DFT results

## TiSn2PtS8 (space group P2/m), neutral Pt interstitial, 24-atom cell
r2SCAN+D3(BJ) results
DOS within ~0.4 eV of E$_{F}$: 0.077 states/eV per atom

## Cu$_{3}$CaSe$_{3}$ (space group R$\bar{3}$), substitutional lead impurity at the calcium site (Pb$_{\mathrm{Ca}}$), 1/4 substitution
DFT (LDA) results
DOS within ~0.4 eV of E$_{F}$: 0.577 states/eV per atom

## Ga$_{9}$TiSc$_{2}$ (space group P4/mmm), substitutional aluminum impurity at the gallium site (Al$_{\mathrm{Ga}}$) (site 4 of 4), 1/18 substitution
vdW-DF2 results
DOS within ~0.4 eV of E$_{F}$: 0.414 states/eV per atom

## Sn$_{2}$Pt$_{9}$Sb (space group P4/mmm), substitutional aluminum impurity at the platinum site (Al$_{\mathrm{Pt}}$) (site 2 of 4), 1/18 substitution
DFT (PBEsol) results
DOS within ~0.4 eV of E$_{F}$: 0.489 states/eV per atom

## Cu$_{7}$Ag (space group Cmmm), neutral silver-on-copper antisite (Ag$_{\mathrm{Cu}}$) (site 2 of 3), 32-site supercell
r2SCAN+SOC results
DOS within ~0.4 eV of E$_{F}$: 0.277 states/eV per atom

## Hf$_{2}$ScYP$_{4}$ (space group P2/m)
hybrid DFT (HSE06) results
DOS within ~0.4 eV of E$_{F}$: 0.278 states/eV per atom

## In3Se4 (space group P-43m), Al substituting for In, 4.17% Al
mBEEF results
DOS within ~0.4 eV of E$_{F}$: 0.375 states/eV per atom

## BiPb$_{3}$Pt (space group P4$_{2}$/mnm), substitutional indium impurity at the bismuth site (In$_{\mathrm{Bi}}$), 1/8 substitution
SCAN+rVV10 results
DOS within ~0.4 eV of E$_{F}$: 0.407 states/eV per atom

## Sn$_{2}$InAg$_{5}$Au$_{4}$ (space group P3m1), substitutional gallium impurity at the tin site (Ga$_{\mathrm{Sn}}$) (site 1 of 2), 1/8 substitution
DFT (r2SCAN) results
DOS within ~0.4 eV of E$_{F}$: 0.290 states/eV per atom

## Mg2CuPt11Ga2 (space group Cm), close pair
hybrid DFT (HSE06) results
DOS within ~0.4 eV of E$_{F}$: 0.486 states/eV per atom

## NiMo$_{9}$Si$_{6}$ (space group C2), neutral silicon vacancy (V$_{\mathrm{Si}}$) (next to 9 Mo and 1 Ni), 32-site supercell
hybrid DFT (HSE06) results
DOS within ~0.4 eV of E$_{F}$: 0.448 states/eV per atom

## Co$_{2}$Ir$_{4}$MoTa (space group Pm)
hybrid DFT (HSE06) results
DOS within ~0.4 eV of E$_{F}$: 0.475 states/eV per atom
energy of mixing ΔE$_{mix}$ (reference states: TaIr$_{2}$Co and MoIr$_{2}$Co, both in space group Ama2): -3.594 meV/atom

## CsCl-type AlPd, substitutional nickel impurity at the palladium site (Ni$_{\mathrm{Pd}}$), 1/16 substitution
HSE12s results
DOS within ~0.4 eV of E$_{F}$: 0.278 states/eV per atom

## Y4BSe3 (space group Cmmm)
r2SCAN-L results
DOS within ~0.4 eV of E$_{F}$: 0.286 states/eV per atom

## quadruple perovskite Cu$_{3}$Fe$_{4}$YO$_{12}$ (space group Im$\bar{3}$)
DFT (PBEsol) results
DOS within ~0.4 eV of E$_{F}$: 0.634 states/eV per atom
spin polarization P close to the Fermi level: -33.88 %
max. atomic spin moment m$_{s}$: 1.244 Bohr magnetons

## Pt$_{5}$Se$_{6}$Te$_{4}$ (space group P$\bar{1}$), substitutional bromine impurity at the selenium site (Br$_{\mathrm{Se}}$) (site 2 of 3), 1/12 substitution
rVV10 results
DOS within ~0.4 eV of E$_{F}$: 0.391 states/eV per atom